Calculations on NbW2S3Se3 (Cm, #8) with rVV10 yield a N(E) within ~0.4 eV of EF of 0.357 states/eV per atom.